First-principles data

1. Ni20Zn3P6 (space group Fm-3m, no. 225): r²SCAN heat of formation -0.40 eV/atom
2. YAg(SO4)2 (space group P21/m): r²SCAN heat of formation -1.94 eV/atom
3. trigonal weberite Na2MnGaF7: r²SCAN+U heat of formation -2.99 eV/atom
4. Sc4Ag (space group I4/mmm, no. 139): r²SCAN heat of formation -0.07 eV/atom
5. RhPdZn4 (space group C2/m, no. 12): r²SCAN heat of formation -0.39 eV/atom
6. Cs2NaTl3Cl6 (space group C2/m, no. 12): r²SCAN+rVV10 heat of formation -1.69 eV/atom
7. Y2PdPt (space group P2_1/m, no. 11): r²SCAN heat of formation -1.14 eV/atom
8. Ni4InSb (space group Cmcm, no. 63): r²SCAN heat of formation -0.14 eV/atom
9. Ni3RhPt2 (space group P4/mmm, no. 123): r²SCAN heat of formation -0.07 eV/atom
10. Mn3SnO6 (space group Pc): r²SCAN+U heat of formation -1.95 eV/atom
11. Zr4Os2N (space group Fd-3m, no. 227): r²SCAN heat of formation -0.92 eV/atom
12. Tl2RhS3 (space group P2_1/m, no. 11): r²SCAN heat of formation -0.44 eV/atom